| crystal | system | method | remark | removal energy (at the easiest site found, with any ligands taken from the surface) [eV] |
|---|---|---|---|---|
| initially bare Si(111), with adatoms and rest atoms (2×2), after adsorbing 11.7 H per nm² | removal of one surface atom as SiH3(g), 1.53 nm² cell | r²SCAN+rVV10 | not checked against measurements; a rebuilt layer, which a real surface needn't reach; an upper bound | 3.01 |